Calculated properties

- Ca3Cu2Ni2As4 (P-3m1), Ti substituting for Ca (next to 6 As and 6 Cu), 1 in 9: DFT-PBEsol N(E) within ~0.4 eV of EF 0.467 states/eV per atom, spin polarization ratio near the Fermi energy 13.49 %, net spin magnetization integrated over the cell 0.898 μ_B, largest on-site spin moment 0.803 μ_B
- VMnFeGa (F-43m), Ni substituting for Mn, 1 in 8: DFT (r2SCAN) (remark: doubtful) N(E) within ~0.4 eV of EF 0.663 states/eV per atom, spin polarization ratio near the Fermi energy -20.79 %, net spin magnetization integrated over the cell 30.16 μ_B, largest on-site spin moment 3.469 μ_B
- Sc₂PdZn₅ (P2₁/m, monoclinic), neutral missing palladium atom (V_Pd), supercell of 32 atoms: DFT-PBEsol N(E) within ~0.4 eV of EF 0.468 states/eV per atom
- Y₂Zn₅Si (P2₁/m, monoclinic): DFT (r2SCAN) N(E) within ~0.4 eV of EF 0.327 states/eV per atom
- copper palladium nitride (Pm-3m, cubic), substitutional carbon on the nitrogen site (C_N), 1 in every 8 substituted: DFT-PBEsol N(E) within ~0.4 eV of EF 0.146 states/eV per atom
- Hf₄ZrN₄ (I4/m, tetragonal), substitutional sodium on the hafnium site (Na_Hf), 1 in every 16 substituted: DFT-PBEsol N(E) within ~0.4 eV of EF 0.360 states/eV per atom
- ordered Hf₀.₇₅Zr₀.₂₅S₁.₇₅Te₀.₂₅ (P3m1, trigonal), substitutional yttrium on the zirconium site (Y_Zr), 1 in every 4 substituted: r2SCAN-L N(E) within ~0.4 eV of EF 0.114 states/eV per atom
- ordered Sn₀.₆Si₀.₄ (Imma, orthorhombic): hybrid DFT (HSE06) N(E) within ~0.4 eV of EF 0.044 states/eV per atom
- Ti₂VPtN (Cmmm, orthorhombic): DFT (r2SCAN) (remark: doubtful: the average over energy may be far from the value at the Fermi level itself, and can even change the other way) N(E) within ~0.4 eV of EF 0.735 states/eV per atom
- C15 NbCr2 (Fd-3m): MS2 N(E) within ~0.4 eV of EF 1.026 states/eV per atom
- Sc3S4 (P-1), O substituting for S (5-fold site), 1 in 16: hybrid DFT (HSE06) (remark: doubtful: this method may have relaxed the cell to another structure than the given one) N(E) within ~0.4 eV of EF 0.224 states/eV per atom
- Y3Pd2Cu (P-3m1), Li substituting for Pd (site 3 of 3), 1 in 12: DFT-PBEsol N(E) within ~0.4 eV of EF 0.688 states/eV per atom
- Nb₃HfV₂GeSi₂ (Amm2, orthorhombic): DFT-PBEsol N(E) within ~0.4 eV of EF 0.780 states/eV per atom, spin polarization ratio near the Fermi energy 4.75 %, largest on-site spin moment 0.476 μ_B, E_mix (ref. Nb₃Hf₃GeSi₂ and Nb₃V₃GeSi₂, both P-62m) 25.81 meV/atom
- V₂MoFe (Fm-3m, cubic), substitutional manganese on the iron site (Mn_Fe), 1 in every 8 substituted: hybrid DFT (HSE06) N(E) within ~0.4 eV of EF 0.246 states/eV per atom
- platinum digermanide(110) (Pnnm, orthorhombic), 12.7 Å thick layer: DFT (r2SCAN) N(E) within ~0.4 eV of EF 0.318 states/eV per atom
- GeSi₈C₃ (Pmm2, orthorhombic), neutral missing silicon atom (V_Si) (site 1 of 5), supercell of 24 atoms: WC N(E) within ~0.4 eV of EF 0.215 states/eV per atom
- Mg₂PtGaO₆ (R3, rhombohedral), neutral missing platinum atom (V_Pt), supercell of 40 atoms: HSEsol+SOC (remark: doubtful: the run may have ended in a false, metastable or unconverged electronic or spin state) N(E) within ~0.4 eV of EF 0.250 states/eV per atom
- CaNi4B (P6/mmm): r2SCAN+SOC N(E) within ~0.4 eV of EF 0.894 states/eV per atom
- Ba₂GaAl₄Si₃ (P-4m2, tetragonal), neutral barium-on-gallium antisite (Ba_Ga), supercell of 40 atoms: DFT-PBEsol N(E) within ~0.4 eV of EF 0.446 states/eV per atom
- LaW8C9 (R3m), far pair: AM05 N(E) within ~0.4 eV of EF 0.371 states/eV per atom
- MnFe₅Ge₃ (P-31m, trigonal), substitutional cobalt on the manganese site (Co_Mn) (8-fold site), 1 in every 4 substituted: DFT (r2SCAN) N(E) within ~0.4 eV of EF 0.608 states/eV per atom, spin polarization ratio near the Fermi energy -41.66 %, net spin magnetization integrated over the cell 57.35 μ_B, largest on-site spin moment 3.391 μ_B
- Ti₃Hf₂C₂N₃ (R-3m, rhombohedral): HSE12s N(E) within ~0.4 eV of EF 0.252 states/eV per atom
- In₄NPAs₂ (P-42m, tetragonal), neutral missing arsenic atom (V_As), supercell of 32 atoms: HSE12s N(E) within ~0.4 eV of EF 0.146 states/eV per atom
- MgLa2Pt3Zn4 (C222), Ag substituting for Zn (site 1 of 3), 1 in 12: hybrid DFT (HSE06) N(E) within ~0.4 eV of EF 0.420 states/eV per atom